DFT results

crystal	system	theory	remark	result
neutral Ge–Si bond hydrolysis in GeH$_{2}$(SiH$_{3}$)–SiH$_{3}$ (SiGe cluster model) in water	6 further explicit waters, in pure water, direct path with no adduct	ωB97M-V/SMD//B3LYP-D4	this method missed its lab check; rough, as its top isn't a saddle; ωB97M-V's barriers for Ge and SiGe are far above those from measured etch rates	electronic part (gas phase) of the Gibbs activation barrier at 25 °C 221.2 kJ mol⁻¹; solvation contribution to the Gibbs free energy of activation (implicit solvent, 25 °C) -76.4 kJ mol⁻¹; ZPE part of the Gibbs barrier (25 °C) -2.0 kJ mol⁻¹; thermal enthalpy contribution to the Gibbs free energy of activation at 25 °C -1.5 kJ mol⁻¹; ΔG‡ − ΔH‡ at 25 °C (entropic term, −TΔS‡) 49.8 kJ mol⁻¹
reaction of ScCl$_{2}$(H$_{2}$O)–NHSc(OH)$_{2}$(H$_{2}$O) (model compound for ScN) with HF and the H$_{3}$O⁺ ion that cleaves the Sc–N linkage in water	3 further explicit waters, etchant at 1 mol/L, its parts already together, a path on which the metal first binds the new group	ωB97M-V/SMD//B3LYP-D4	this method missed its lab check; a structure keeps a stray imaginary mode; rough, as its top isn't a saddle; the metal has fewer neighbors than in many solids, so may react far more easily than its film; the metal may hold too few waters; ωB97M-V's barriers on metals are below measured ones; forms with a further bridge, which can be much lower, were left out	electronic part (gas phase) of the Gibbs activation barrier at 25 °C 92.4 kJ mol⁻¹; solvation contribution to the Gibbs free energy of activation (implicit solvent, 25 °C) -15.2 kJ mol⁻¹; ZPE part of the Gibbs barrier (25 °C) -6.5 kJ mol⁻¹; thermal enthalpy contribution to the Gibbs free energy of activation at 25 °C 0.5 kJ mol⁻¹; ΔG‡ − ΔH‡ at 25 °C (entropic term, −TΔS‡) -1.7 kJ mol⁻¹
Zr-N scission by OH⁻ at an oxidized Zr nitride surface (aqueous, cluster model Zr(OH)$_{3}$-NHZr(OH)$_{3}$)	3 further explicit waters, etchant at 1 mol/L, hydrolysis	ωB97M-V/SMD//B3LYP-D4	this method missed its lab check; the metal has fewer neighbors than in many solids, so may react far more easily than its film; the metal may hold too few waters; ωB97M-V's barriers on metals are below measured ones; forms with a further bridge, which can be much lower, were left out	electronic part (gas phase) of the Gibbs activation barrier at 25 °C 60.5 kJ mol⁻¹; solvation contribution to the Gibbs free energy of activation (implicit solvent, 25 °C) -11.5 kJ mol⁻¹; ZPE part of the Gibbs barrier (25 °C) 4.0 kJ mol⁻¹; thermal enthalpy contribution to the Gibbs free energy of activation at 25 °C -4.5 kJ mol⁻¹; ΔG‡ − ΔH‡ at 25 °C (entropic term, −TΔS‡) 9.3 kJ mol⁻¹
H$_{3}$PO$_{4}$-assisted hydrolysis of the Si–N bond of SiF$_{2}$-NH in the SiF$_{2}$NH(SiH$_{2}$NH)$_{3}$ ring (a silicon nitride cluster model) in aqueous solution	3 further explicit waters, etchant at 1 mol/L, associative path	ωB97M-V/SMD//B3LYP-D4	this method missed its lab check; ωB97M-V's Si-N barriers are far below those from measured etch rates	electronic part (gas phase) of the Gibbs activation barrier at 25 °C 115.9 kJ mol⁻¹; solvation contribution to the Gibbs free energy of activation (implicit solvent, 25 °C) -31.1 kJ mol⁻¹; ZPE part of the Gibbs barrier (25 °C) -3.4 kJ mol⁻¹; thermal enthalpy contribution to the Gibbs free energy of activation at 25 °C 0.5 kJ mol⁻¹; ΔG‡ − ΔH‡ at 25 °C (entropic term, −TΔS‡) -1.6 kJ mol⁻¹
B–O scission by H$_{3}$PO$_{4}$(aq) + H$_{3}$O⁺(aq) in borosilicate glass modeled as the B(OH)F–OSi(OH)$_{3}$ cluster	3 further explicit waters, etchant at 1 mol/L, its parts already together, associative path	ωB97M-V/SMD//B3LYP-D4	this method missed its lab check	electronic part (gas phase) of the Gibbs activation barrier at 25 °C -40.5 kJ mol⁻¹; solvation contribution to the Gibbs free energy of activation (implicit solvent, 25 °C) 25.0 kJ mol⁻¹; ZPE part of the Gibbs barrier (25 °C) 10.5 kJ mol⁻¹; thermal enthalpy contribution to the Gibbs free energy of activation at 25 °C -0.9 kJ mol⁻¹; ΔG‡ − ΔH‡ at 25 °C (entropic term, −TΔS‡) 58.9 kJ mol⁻¹
cleavage of Hf–O in Hf(OH)$_{3}$–OY(OH)$_{2}$(H$_{2}$O) by OH⁻ (aq.), doped or mixed HfO$_{2}$ cluster model	3 further explicit waters, etchant at 1 mol/L, hydrolysis	ωB97M-V/SMD//B3LYP-D4	this method missed its lab check; the metal has fewer neighbors than in many solids, so may react far more easily than its film; the metal may hold too few waters; ωB97M-V's barriers on metals are below measured ones; forms with a further bridge, which can be much lower, were left out	electronic part (gas phase) of the Gibbs activation barrier at 25 °C 36.7 kJ mol⁻¹; solvation contribution to the Gibbs free energy of activation (implicit solvent, 25 °C) 26.3 kJ mol⁻¹; ZPE part of the Gibbs barrier (25 °C) 0.4 kJ mol⁻¹; thermal enthalpy contribution to the Gibbs free energy of activation at 25 °C -2.0 kJ mol⁻¹; ΔG‡ − ΔH‡ at 25 °C (entropic term, −TΔS‡) 3.0 kJ mol⁻¹
the aqueous cleavage of the Si-Si bond of Si(OH)3-SiH2SiH3 (a cluster model of silicon) by water	3 further explicit waters, in pure water, associative path	ωB97M-V/SMD//B3LYP-D4	this method missed its lab check	electronic part (gas phase) of the Gibbs activation barrier at 25 °C 40.6 kJ mol⁻¹; solvation contribution to the Gibbs free energy of activation (implicit solvent, 25 °C) -7.0 kJ mol⁻¹; ZPE part of the Gibbs barrier (25 °C) 9.5 kJ mol⁻¹; thermal enthalpy contribution to the Gibbs free energy of activation at 25 °C -4.5 kJ mol⁻¹; ΔG‡ − ΔH‡ at 25 °C (entropic term, −TΔS‡) 51.6 kJ mol⁻¹
the aqueous cleavage of the Si-O bond of Si-OH at a corner of the cube Si8O12, whose other corners bear H (a cluster model of SiO2) by F⁻	3 further explicit waters, etchant at 1 mol/L, associative path	ωB97M-V/SMD//B3LYP-D4	this method missed its lab check	electronic part (gas phase) of the Gibbs activation barrier at 25 °C -23.9 kJ mol⁻¹; solvation contribution to the Gibbs free energy of activation (implicit solvent, 25 °C) 69.6 kJ mol⁻¹; ZPE part of the Gibbs barrier (25 °C) 3.5 kJ mol⁻¹; thermal enthalpy contribution to the Gibbs free energy of activation at 25 °C -2.9 kJ mol⁻¹; ΔG‡ − ΔH‡ at 25 °C (entropic term, −TΔS‡) 63.9 kJ mol⁻¹
oxidation of the Ge–Si bond in GeH(OH)$_{2}$-SiH$_{3}$ (a cluster model of SiGe) by aqueous H$_{2}$O$_{2}$ in the presence of F⁻	3 further explicit waters, etchant at 1 mol/L, its parts already together, multistep oxidation	ωB97M-V/SMD//B3LYP-D4	this method missed its lab check; ωB97M-V's barriers for Ge and SiGe are far above those from measured etch rates	electronic part (gas phase) of the Gibbs activation barrier at 25 °C 55.5 kJ mol⁻¹; solvation contribution to the Gibbs free energy of activation (implicit solvent, 25 °C) 31.4 kJ mol⁻¹; ZPE part of the Gibbs barrier (25 °C) -15.7 kJ mol⁻¹; thermal enthalpy contribution to the Gibbs free energy of activation at 25 °C -0.6 kJ mol⁻¹; ΔG‡ − ΔH‡ at 25 °C (entropic term, −TΔS‡) -0.4 kJ mol⁻¹
Si-H bond of Si(OSiH$_{3}$)$_{2}$(SiH$_{3}$)-H, a model cluster for native silicon oxide, oxidized by aqueous H$_{2}$O$_{2}$ with added HF	3 further explicit waters, etchant at 1 mol/L, its parts already together, multistep oxidation	ωB97M-V/SMD//B3LYP-D4	this method missed its lab check	electronic part (gas phase) of the Gibbs activation barrier at 25 °C 104.7 kJ mol⁻¹; solvation contribution to the Gibbs free energy of activation (implicit solvent, 25 °C) -30.3 kJ mol⁻¹; ZPE part of the Gibbs barrier (25 °C) -2.1 kJ mol⁻¹; thermal enthalpy contribution to the Gibbs free energy of activation at 25 °C -0.5 kJ mol⁻¹; ΔG‡ − ΔH‡ at 25 °C (entropic term, −TΔS‡) 58.1 kJ mol⁻¹
the aqueous cleavage of the Si-Si bond of Si(OH)-Si at a corner of a ten-atom cage cut from silicon and capped with H, as on a (111) face (a cluster model of silicon) by water (helped by NH3)	3 further explicit waters, etchant at 1 mol/L, direct path with no adduct	ωB97M-V/SMD//B3LYP-D4	this method missed its lab check	electronic part (gas phase) of the Gibbs activation barrier at 25 °C -21.9 kJ mol⁻¹; solvation contribution to the Gibbs free energy of activation (implicit solvent, 25 °C) 19.1 kJ mol⁻¹; ZPE part of the Gibbs barrier (25 °C) 2.0 kJ mol⁻¹; thermal enthalpy contribution to the Gibbs free energy of activation at 25 °C -1.6 kJ mol⁻¹; ΔG‡ − ΔH‡ at 25 °C (entropic term, −TΔS‡) 59.8 kJ mol⁻¹
rupture of the Ti–N linkage of TiF$_{3}$-NH$_{2}$, a molecular model of the oxidised titanium nitride surface, by the F⁻ anion in aqueous medium	3 further explicit waters, etchant at 1 mol/L, a path on which the metal first binds the new group	ωB97M-V/SMD//B3LYP-D4	this method missed its lab check; the metal has fewer neighbors than in many solids, so may react far more easily than its film; the metal may hold too few waters; ωB97M-V's barriers on metals are below measured ones	electronic part (gas phase) of the Gibbs activation barrier at 25 °C 7.8 kJ mol⁻¹; ZPE part of the Gibbs barrier (25 °C) 4.5 kJ mol⁻¹; thermal enthalpy contribution to the Gibbs free energy of activation at 25 °C -1.9 kJ mol⁻¹; ΔG‡ − ΔH‡ at 25 °C (entropic term, −TΔS‡) 3.4 kJ mol⁻¹